DFT results

r²SCAN predicts that Ga2ZnSiAs4 (I-42m) has a bulk modulus B of 75 GPa.

r²SCAN predicts that lithium beryllium carbide (Li2BeC3) (Pmma) has a bulk modulus B of 133 GPa.

r²SCAN gives MgSO3·5H2O (P1) a bulk modulus B of 33 GPa.

r²SCAN predicts that GeTcO4 (C2/m) has a bulk modulus B of 240 GPa.

r²SCAN predicts that ruthenium germanide (Ru2Ge) (Pnma) has a bulk modulus B of 255 GPa.

r²SCAN predicts that MnNi2 (Immm) has a bulk modulus B of 166 GPa.

r²SCAN gives Nb2Fe (Cmmm) a bulk modulus B of 163 GPa.

r²SCAN gives the Sc-Co-Sn compound ScCo2Sn (Fm-3m) a bulk modulus B of 127 GPa.

r²SCAN predicts that magnesium iron nickel antimonide (MgFe2Ni3Sb3) (I-4m2) has a bulk modulus B of 113 GPa.

r²SCAN gives In2CuNiCo2Sc2 (P-4m2) a bulk modulus B of 114 GPa.

r²SCAN predicts that TaAsTe (Immm) has a bulk modulus B of 104 GPa.

r²SCAN+rVV10 gives CuMgZnInSe4 (I-4) a bulk modulus B of 61 GPa.